Calculated properties

DFT-r2SCAN predicts that an O interstitial defect in TiGeSi [Fdd2] has an O–host binding energy for a single guest atom of 1.63 eV, a relaxation volume of one O interstitial of 13.5 Å3 and a change in total cell magnetisation on addition of one oxygen atom of 0.00 μ_B.